GaF2(H2O)-NHGa(OH)2(H2O) in an aqueous medium, bond at the dash intact, prior to any attack / ωB97M-V/SMD//B3LYP-D4 / Ga–N(leaving group) Wiberg bond index: 0.55 / IAO atomic charge at the Ga centre: 1.48 e / net atomic charge of the leaving N from IAO population analysis: -0.96 e / highest occupied MO energy: -11.014 eV / ε_LUMO (orbital may be diffuse): 0.286 eV
intermediate species in Ga–N bond rupture via F⁻ attack on Ga(NH2)2(NH3)-NHGa(NH2)2(NH3) (a molecular model of GaN) in aqueous medium, 3 further explicit waters, etchant at 1 mol/L, a path on which the metal first binds the new group; at this point: with the bond whole and a new group other than water on the metal / ωB97M-V/SMD//B3LYP-D4 / Ga–N(leaving group) Wiberg bond index: 0.42 / IAO atomic charge at the Ga centre: 1.20 e / net atomic charge of the leaving N from IAO population analysis: -0.94 e